crystal  symmetry  case  functional  calculated band gap [eV]  experiment
Li4TiO4  Cmcm  under uniaxial strain of +1% in the [001] direction, other dimensions fixed  HSE03  6.05  -
FeNiB  Amm2  +1% [001] uniaxial strain  PBE  0.00  -
BaCaHfZrO6  F-43m  same cell size and shape as SrCaHfZrO6  HSE06@PBE  5.33  -
GaAlAs2  P3m1  biaxially strained by -2.4% in the (0001) plane  GW (G0W0 from PBE)  1.53  -
LiTaO3  R-3c  at 16 GPa  HSE06@PBE  5.33  LiTaO3 (R3c) at ambient pressure: band gap = 4.7 eV
MgCuZn  Imma  +3% uniaxial strain along [100]  PBE  0.00  -
In2GaAlS6  P-6m2  at 1.5 GPa  LAK  1.28  -
CaCoO2  P4/mmm  -  WC  0.00  -